{"formula": "Rb4Re2O9", "sg": "P1", "xc": "r2SCAN0", "high-frequency dielectric constant": 2.48, "lowest optical phonon frequency at Γ [cm-1]": 39, "highest zone-centre phonon wavenumber with the longitudinal-optical (LO) correction [cm-1]": 979}
{"formula": "GeO6Pb2Ti", "sg": "Fm-3m", "xc": "HSE06", "high-frequency dielectric constant": 6.09, "lowest optical phonon frequency at Γ [cm-1]": -42, "highest zone-centre phonon wavenumber with the longitudinal-optical (LO) correction [cm-1]": 803}
{"formula": "F10Mn3O2Rb4Zr", "sg": "P4/mmm", "xc": "PBEsol+U", "high-frequency dielectric constant": 2.84, "lowest optical phonon frequency at Γ [cm-1]": 44, "highest zone-centre phonon wavenumber with the longitudinal-optical (LO) correction [cm-1]": 547, "max. principal BEC of Zr [e]": 7.07, "largest principal refractive index": 1.72}
{"formula": "Ga4Se5Zn", "sg": "P-3m1", "xc": "HSE06+D3", "high-frequency dielectric constant": 6.77, "lowest optical phonon frequency at Γ [cm-1]": 12, "highest zone-centre phonon wavenumber with the longitudinal-optical (LO) correction [cm-1]": 312}
{"formula": "AcBe2O5Sm", "sg": "P21/c", "xc": "r2SCAN", "high-frequency dielectric constant": 4.02, "lowest optical phonon frequency at Γ [cm-1]": -41, "highest zone-centre phonon wavenumber with the longitudinal-optical (LO) correction [cm-1]": 919}
{"formula": "CaV2O6", "sg": "C2/m", "xc": "r2SCAN+U", "high-frequency dielectric constant": 4.68, "lowest optical phonon frequency at Γ [cm-1]": 140, "highest zone-centre phonon wavenumber with the longitudinal-optical (LO) correction [cm-1]": 980, "ω_min of the polar optical modes [cm-1]": 140, "birefringence Δn at zero frequency": 2.27}
{"formula": "Al2MgP4Si", "sg": "Pc", "xc": "r2SCAN", "high-frequency dielectric constant": 7.53, "lowest optical phonon frequency at Γ [cm-1]": 99, "highest zone-centre phonon wavenumber with the longitudinal-optical (LO) correction [cm-1]": 514, "mean infrared-active phonon frequency [cm-1]": 412}
{"formula": "Ge3Hf4O16Rb4", "sg": "Pc", "xc": "r2SCANh", "high-frequency dielectric constant": 2.52, "lowest optical phonon frequency at Γ [cm-1]": 24, "highest zone-centre phonon wavenumber with the longitudinal-optical (LO) correction [cm-1]": 858}
{"formula": "Hf2O6Ti", "sg": "Pbcn", "xc": "r2SCAN", "high-frequency dielectric constant": 5.09, "lowest optical phonon frequency at Γ [cm-1]": 49, "highest zone-centre phonon wavenumber with the longitudinal-optical (LO) correction [cm-1]": 805}
{"formula": "Hg8Mo3O13", "sg": "P-1", "xc": "r2SCAN", "high-frequency dielectric constant": 6.56}
{"formula": "AcAs", "sg": "Fm-3m", "xc": "HSEsol", "high-frequency dielectric constant": 14.02, "lowest optical phonon frequency at Γ [cm-1]": 102, "highest zone-centre phonon wavenumber with the longitudinal-optical (LO) correction [cm-1]": 177}
{"formula": "CaGe3Se4", "sg": "P1", "xc": "B3LYP", "high-frequency dielectric constant": 9.10, "lowest optical phonon frequency at Γ [cm-1]": 62, "highest zone-centre phonon wavenumber with the longitudinal-optical (LO) correction [cm-1]": 226}
{"formula": "Sc(C2H3O3N2)(OH)F", "sg": "P-1", "xc": "HSE06", "high-frequency dielectric constant": 1.99, "lowest optical phonon frequency at Γ [cm-1]": 19, "highest zone-centre phonon wavenumber with the longitudinal-optical (LO) correction [cm-1]": 3763}
{"formula": "pyrite-type magnesium ditelluride", "sg": "Pa-3", "xc": "HSEsol", "high-frequency dielectric constant": 8.57, "lowest optical phonon frequency at Γ [cm-1]": 60, "highest zone-centre phonon wavenumber with the longitudinal-optical (LO) correction [cm-1]": 259}
{"formula": "CaLa2Se4", "sg": "I-42d", "xc": "HSEsol", "high-frequency dielectric constant": 7.61, "lowest optical phonon frequency at Γ [cm-1]": 83, "highest zone-centre phonon wavenumber with the longitudinal-optical (LO) correction [cm-1]": 231}
{"formula": "AlCu2GaO4", "sg": "P-3m1", "xc": "r2SCAN", "high-frequency dielectric constant": 5.36, "lowest optical phonon frequency at Γ [cm-1]": 64, "highest zone-centre phonon wavenumber with the longitudinal-optical (LO) correction [cm-1]": 849, "mean infrared-active phonon frequency [cm-1]": 457}